Computed values

Al adatom on the Al termination of I4/mmm-Al4Ca(112), ideal cut, lowest-energy termination by PBEsol + transition-state theory with r2SCAN vibrations (remark: the same calculation in r2SCAN missed its lab check on pure metals' adatoms) -> log10 of the defect's own diffusion coefficient in cm²/s at 300 °C (across [-110]) -8.7, log10 of the surface mass-transport diffusivity δD in cm³/s at 100 °C (across [-110], stoichiometric crystal) -27.6, log10 of the surface mass-transport diffusivity δD in cm³/s at 300 °C (across [-110], stoichiometric crystal) -21.3, log10 of the surface mass-transport diffusivity δD in cm³/s at 400 °C (across [-110], stoichiometric crystal) -19.6